First-principles data

Calculations on OsRe₄N [P6̄m2] with DFT-r2SCAN yield a density of 20.31 g/cm³, an energy above competing phases of 8 meV/atom, a cohesive energy of 7.27 eV/atom and a states at Fermi level of 0.44 per eV per atom.
Calculations on Hf₄InS₈ [R3̄m] with DFT-r2SCAN yield an energy of formation of -1.65 eV per atom.